First-principles data

Formula & Symmetry & Method & μ0M [T] \\
\hline
NaPuCl5 & C2/c & r²SCAN+rVV10 & 0.25 \\